hybrid DFT (HSE06) predicts that a Ru dopant on a Mg site (Ru_Mg) in ordered Mg₀.₅Zn₀.₅Se in P-4m2 (ordered structure, atoms exchanged with the bulk elements) (remark: a hybrid suits this metal reservoir poorly; not checked against measurements) has a formation energy with the Fermi level at midgap of 3.76 eV, a ground-state defect charge for EF − EV = Eg/2 of 0.00 e, a charge-state +2 formation energy (EF at the VB maximum) of 2.16 eV, a charge-state +1 formation energy (EF at the VB maximum) of 2.75 eV, a charge-state 0 formation energy (EF at the VB maximum) of 3.76 eV and a charge-state -1 formation energy (EF at the VB maximum) of 6.04 eV.
DD-r2SCAN + one-dimensional multiphonon theory with HSE06 coupling gives a Ga dopant on a Hf site adjacent to an O monovacancy (Ga_Hf–V_O) in ordered Hf₀.₅Zr₀.₅O₂ in Pc (O position, neighbour shell 2 Hf + 1 Zr averaging 2.11 Å, spin moment 1 μB at q = +2, 0 μB at q = +1) (remark: the host also self-traps holes; from an extrapolated curve; such values missed their lab check badly, and real capture can be far faster) a hole capture cross section by direct multiphonon emission at room temperature for the defect in charge state +1 of 9.2e-17 cm².
RPBE on rescaled rev-vdW-DF2 geometries predicts that Mg_Mo in the outermost atomic layer of Mo(111) (remark: the same calculation in rev-vdW-DF2 missed its lab check on pure metals) has a substitution energy of Mg for Mo relative to bulk Mg and bulk Mo of -0.79 eV and a segregation energy ΔE_seg referenced to a like site 5.2 Å beneath the surface (negative values favour this site) of -2.09 eV.
DFT (r2SCAN) predicts that a La dopant on a Si site (La_Si) in Ti₃SiC₂ in P6₃/mmc has a La Bader charge of 0.32 e, a La magnetic moment of 0 μ_B, a trace of the relaxation volume tensor of 13.7 Å3, a nearest La–Ti separation of 2.81 Å, a nearest La–Si separation of 3.10 Å and a nearest La–C separation of 3.64 Å.
hybrid DFT (HSE06) gives an Al dopant on a Si site adjacent to an O dopant on a C site (Al_Si–O_C) in 4H-SiC (4H polytype, charge 0, spin 1/2, on the hexagonal site of C and the quasi-cubic site of Si, about C1 symmetry, nucleus: Si with 4 C at 1.87 to 1.89 Å, 2.9 Å from the atom with the most spin, the 3rd highest in isotropic coupling's size of 3 such) a Voronoi spin population of the atom of 0.031 electrons, a net s-electron spin within the atom's projector augmented-wave sphere of 0.003 electrons, an atomic p spin population ρp (PAW sphere) of 0.004 electrons and a d-projected spin magnetization within the atom's PAW sphere of 0.008 electrons.
ωB97X-D3(BJ) predicts that gaseous Cu(C2H5)CpI (remark: a species has a lower, rearranged form) has a μ of 4.28 D.
PBEsol on r2SCAN geometries predicts that lanthanum on the titanium sublattice at the γus configuration for (10-10) slip by 1/3[-12-10] in Ti in P6₃/mmc (remark: not checked against measurements) has an E_seg at the site nearest the fault plane, negative for binding of -0.481 eV and an E_seg at the most stable site near the fault, negative for binding of -0.491 eV.
ωB97X-D3(BJ) predicts that gaseous As(NH2)(OtBu)2 (name: aminobis(tert-butoxy)arsine) has a q_Hirshfeld(As) of 0.39 e, a total Hirshfeld charge of the coordinated NH2 group of -0.08 e, a least positive Hirshfeld charge on one tert-butoxo ligand of -0.16 e and a most positive Hirshfeld charge on one tert-butoxo ligand of -0.14 e.
PBEsol ΔSCF on r2SCAN+rVV10 geometries predicts that an N atom (in C2CoNO3; bonded to O and Co, and to Ir of the surface) of reacted Co(CO)3(NO) (split into C2CoNO3 (on Ir) and CO (on Ir)) on pristine iridium (111) substrate (surface coverage 0.98 nm⁻²) (remark: not checked against measurements; other products may be lower) has a N 1s CLS with the bare substrate's work function added, vs. gaseous Co(CO)₃(NO) (N site bonded to O and Co) of -2.52 eV.
RPBE gives GeTe in R3m (polar rhombohedral structure, in compression along [0001], other stresses relaxed) (remark: past the first instability in r2SCAN) a compressive true stress σ_true at 20% compressive strain of 5.54 GPa, a compressive true stress σ_true at 22% compressive strain of 5.63 GPa, a compressive true stress σ_true at 24% compressive strain of 5.76 GPa, a compressive true stress σ_true at 26% compressive strain of 6.01 GPa, a compressive true stress σ_true at 28% compressive strain of 6.24 GPa and a compressive true stress σ_true at 30% compressive strain of 6.47 GPa.
rev-vdW-DF2 gives the reaction Cu(acac)2(g) + H2(g) → Cu(s) + Hacac(g) + CH3CCH(g) + CH2CO(g) + H2O(g) (Hacac: acetylacetone (enol), acac: acetylacetonate) (remark: this method missed its lab check, putting depositions too far uphill) a reaction energy (electronic) of 2.13 eV, a reaction Gibbs energy at 200 °C with all gaseous species at partial pressures of 1 bar of 0.30 eV, a reaction Gibbs energy at 300 °C with all gaseous species at partial pressures of 1 bar of -0.07 eV and a reaction Gibbs energy at 400 °C with all gaseous species at partial pressures of 1 bar of -0.43 eV.
DFT (r2SCAN) gives an O atom (neighbours Ga at 1.79 Å (which has 3 O), Ga at 1.92 Å (5 O), Ga at 2.02 Å (5 O); 3.16 Å from the defect) at an O vacancy with one H 2.2 Å away (charge 0; as H on metal; the missing O was bonded to 2 Ga and 1 Zn; the metals nearest to the vacant site are Ga at 1.8 Å, Ga at 2.0 Å, Zn at 2.4 Å, Ga at 3.1 Å and Ga at 3.1 Å) in amorphous Ga-Zn-O with Ga:Zn = 5:1 (remark: a learned potential made the glass; this form is never the stable one in HSE06) a s-channel spin population in the atom's projector augmented-wave sphere of 0.004 electrons and a p-electron spin moment of the atom within its PAW sphere of 0.084 electrons.
hybrid DFT (HSE06) gives a Si vacancy near the HfSiO₄/Si(001) interface (at a depth of 4.6 Å in the Si from interface 1, between its upper (001) surface and HfSiO₄, site bound to 4 Si) (remark: one site in one model) a net magnetic moment (spin only) in charge state +2 of 0.00 μ_B and a d_min(Si–Si) across the vacancy, q = +2 of 2.80 Å.
r2SCAN on r2SCAN+rVV10 geometries predicts that a free-standing (101) film of 6 cation layers cut from tetragonal (P42/nmc) HfO2 (indexed on a 3.6 × 3.6 × 5.2 Å cell, with 2 H2O taken up on each face, doped with 2 La for Hf and 1 O vacancy per 45 Å² cell, dopants in the second cation layer at the face with the lower vacuum level before doping) (remark: not checked against measurements) has a solution energy (hexagonal La₂O₃ consumed, monoclinic HfO₂ formed) of -0.235 eV per La.
r2SCAN ΔSCF on r2SCAN+rVV10 geometries predicts that an Al atom (bonded to O and 2 C, and to As of the surface) of intact adsorbed AlMe2(OiPr) on clean GaAs(110) surface (surface coverage 0.74 nm⁻²) (remark: not checked against measurements) has an Al 2p3/2 binding energy shift vs. gaseous dimethylaluminum isopropoxide (reference Al bonded to O and 2 C) of -1.35 eV, an initial-state part of the Al 2p3/2 shift (relative to Al bonded to O and 2 C in gaseous AlMe2(OiPr)) of 0.74 eV and a final-state part of the Al 2p3/2 core-level shift relative to Al bonded to O and 2 C in gas-phase AlMe2(OiPr) of -2.09 eV.
harmonic transition-state theory on RPBE//rev-vdW-DF2 predicts that the reaction ScCp2Cl* → ScCp2* + Cl* on Al/Sc-terminated Al3Sc(111) precovered with 10.3 Sc per nm² (slab area 2.03 × 10⁻¹⁴ cm² per cell) (remark: the program warned about an electronic state; an adsorbed state may be short-lived; it may split as it lands; may be too fast, as any rise to the separated fragments isn't counted) has a log10 of the forward rate constant in s⁻¹ at 200 °C of 11.6, a log10 of the forward rate constant in s⁻¹ at 300 °C of 11.8 and a log10 of the forward rate constant in s⁻¹ at 400 °C of 11.9.